Formula, Space group, Case, Method, Remark, Substitutional energy [eV]
γ′-AlNi3, -, "Rh on the Al site, 1 out of 8", DFT-LDA, doubtful: it includes the strain energy of another functional's geometry, 2.3
rubidium barium bromide RbBaBr3, "Pmmn, no. 59", "Cs on the Rb site, 1 out of 6", SG4, doubtful: it includes the strain energy of another functional's geometry, -0.2
Mg2RhSn, P63/mmc, "Ni substituting for Rh, 1 in 8", HSE06 hybrid DFT, -, 1.0
intermetallic Ti3Pt2Zn, "Pmma, no. 51", "Mn on the Ti site (next to 6 Pt, 4 Ti and 2 Zn), 1 out of 12", DFT (PBEsol), -, 0.9
zinc gallium selenide Zn3Ga2Se6, "R3, no. 146", "Sb on the Se site (site 1 of 4), 1 out of 18", DFT (PBEsol), -, 2.2
scandium hafnium zirconium nitride ScHf2ZrN4, "P2/m, no. 10", "C on the N site (next to 3 Hf, 1 Sc and 2 Zr), 1 out of 16", r2SCAN+D3(BJ)-ATM, -, 1.5
SnSiGe2, "Pmc21, no. 26", "In on the Sn site (site 2 of 2), 1 out of 8", MACE-MPA-0 (machine-learned potential), -, 0.3
intermetallic Zr3Ag, "Pm-3n, no. 223", "Cd on the Ag site, 1 out of 8", DFT (PBEsol), -, -0.3
indium bismuth telluride In4BiTe2, "I41/amd, no. 141", "Sb on the Bi site, 1 out of 4", DFT (PBEsol), -, 0.0
lautite (CuAsS), -, "Cl on the S site, 1 out of 8", r2SCAN+D3(BJ)-ATM, -, 0.4
intermetallic Zr2Al3, "Fdd2, no. 43", "Ti on the Zr site, 1 out of 12", r2SCAN meta-GGA, -, 0.6
iron aluminum silicide Fe5Al2Si, "Fmmm, no. 69", "Ga on the Al site, 1 out of 8", r2SCAN meta-GGA, "doubtful: the cells may be in different spin or electronic states, so their differences needn't come from the stated change", -0.2
intermetallic SrCa2Cu2, "P4/mbm, no. 127", "Y on the Sr site, 1 out of 6", HSE06 hybrid DFT, doubtful: it includes the strain energy of another functional's geometry, -0.2
Sr2Ca6Ir, Fm-3m, "Pd substituting for Ir, 1 in 4", r2SCAN meta-GGA, -, -0.2
B2 GaCo, "Pm-3m, no. 221", "Au on the Co site, 1 out of 16", N12, -, 1.8
intermetallic MgZnSn, "Cmc21, no. 36", "Co on the Zn site, 1 out of 8", DFT (PBEsol), doubtful: it relaxed to a cell whose proportions differ from the given one's by over 8%, 0.0
LiAlSi, F-43m, "As substituting for Si, 1 in 16", r2SCAN meta-GGA, -, -0.4
Ga4AlN2P3, R3m, "Pb substituting for Ga (site 3 of 4), 1 in 12", HSE06 hybrid DFT, -, 1.5
intermetallic CoCu3Al6, "P3m1, no. 156", "Si on the Al site (site 6 of 6), 1 out of 18", AM05, doubtful: it includes the strain energy of another functional's geometry, 0.6
strontium platinum gallium silicide Sr2Pt3GaSi4, "C222, no. 21", "Al on the Si site (site 1 of 3), 1 out of 12", r2SCAN meta-GGA, -, -0.4
In6NPSb4, "Pmm2, no. 25", "Ge on the Sb site (site 1 of 2), 1 out of 8", HSE06 hybrid DFT, -, 0.9
intermetallic Mg8Ga, "I4/mmm, no. 139", "Si on the Ga site, 1 out of 8", r2SCAN meta-GGA, -, 0.5
SnCa2GeTe4, "P2/m, no. 10", "Sb on the Sn site, 1 out of 4", r2SCAN meta-GGA, -, 1.5
B4P2AsSb, "Pmm2, no. 25", "Ga on the B site (next to 2 P and 2 Sb), 1 out of 16", DFT (PBEsol), -, 1.2